First-principles data

- clean β-Si3N4 (0001) surface after reconstruction, one impact of a neutral 5 eV O atom, incident along the normal, on a line that passes 1.78 Å from N 0.8 Å below the top and 0.46 Å from Si 1.9 Å below the top, slab at 0 K, depths below the host's highest atom, negative above it: r2SCAN molecular dynamics (remark: one trajectory, not a mean) projectile depth d(t = 1.1 fs) -1.66 Å, projectile depth d(t = 9.1 fs) -1.03 Å, projectile depth d(t = 16.8 fs) -0.40 Å, projectile depth d(t = 24.8 fs) 0.23 Å, projectile depth d(t = 31.3 fs) 0.60 Å, projectile depth d(t = 40.2 fs) 0.36 Å